First-principles data

compound; space group; system; theory; Cd magnetic moment at the saddle point [μ_B]; relaxation volume ΔV_rel at the transition state [Å^3]; shortest Cd-B interatomic distance at the saddle point [Å]; shortest Cd-Ta interatomic distance at the saddle point [Å]
TaB₂; P6/mmm, #191; interstitial Cd diffusion; r²SCAN; 0; 31.3; 2.14; 2.56